Simulation summary

Q: What does DFT-r2SCAN give for a neutral vacant silicon site (Va_Si) in CaAg₂GeSi [I4mm] (25-atom cell)?
A: The mean outward shift of the defect site's first shell of neighbours is -0.052 Å and the largest shift of a host atom is 0.151 Å.